At the DFT-PBEsol level, an iron-on-magnesium substitution (Fe_Mg) in La2MgN2 [I4/mmm, no. 139] (on 1 of 5 sublattice sites) shows a substitution energy E_sub of 0.39 eV.
At the PET-OMAD-S (machine-learned potential) level, AlInPSb [P3m1, no. 156] shows a frequency of the lowest Γ-point optical mode (negative values denote imaginary frequencies) of 32.07 cm-1.